Calculated properties

According to WC, Mg₂Ge₃O₈ in C2/m, no. 12 has an effective mass of electrons of 0.31 m₀.

At the HSE12+SOC level, the (110) surface of Nb3W2Mo in P4mm (9.0 Å film) (remark: doubtful: it includes the strain energy of another functional's geometry) shows a surface formation energy of 3.01 J/m².

At the LDA level, the (100) surface of Pb4SnS5 in I4/m (9.3 Å film) (remark: doubtful: the cells may differ in a second way, such as a distortion that only some of them made, so their differences needn't come from the stated change) shows a computed min. direct gap of 0.956 eV.

At the LDA level, a (10-10) film of Sc3Ru2NiSn3 (about 13 Å thick (on the ordered crystal's own axes), with Hf for the outermost Sc) shows a near-Fermi-level density of states (DOS, window half-width ≈ 0.2 eV) of 0.646 states/eV per atom.

According to PBEsol, MoFe₂B₄ in Immm, no. 71 has a near-Fermi-level density of states (DOS, window half-width ≈ 0.2 eV) of 0.537 states/eV per atom, a spin polarization around the Fermi energy of -62.85 % and a largest on-site spin moment of 0.724 μB.

According to PET-MAD-S 1.6 (machine-learned potential), ZnHg₃Te₄ in Pmn2₁, no. 31 has a bulk modulus B of 41 GPa.

At the HISS level, CsNpCuS₃ in Cmcm, no. 63 shows a largest on-site spin moment of 2.897 μB.

According to HISS, the (0001) surface of NiGeO₃ in R3̄, no. 148 (d_slab = 4.5 Å) has a computed band gap of 5.53 eV.

According to LDA, the neutral As vacancy (site 6 of 8) in In₃AlAs₄ in R3m, no. 160 (48-site supercell) has a computed energy separation between the highest filled and lowest empty states of 0.000 eV.

At the r2SCAN+SOC level, a neutral Mo-on-S antisite (next to 2 Mo and 1 W) in a sheet of ZrWMoS6 (27-atom cell) shows a computed energy separation between the highest filled and lowest empty states of 0.080 eV.

At the PBEsol+SOC level, the (100) surface of HoRh₂B₂C in I4/mmm, no. 139 (d_slab = 3.7 Å) (remark: not the ground state) shows a work function Φ of 4.19 eV.

According to PBEsol, the (100) surface of HfNbSn in I4/mmm, no. 139 (d_slab = 6.0 Å) has a surface formation energy of 2.10 J/m².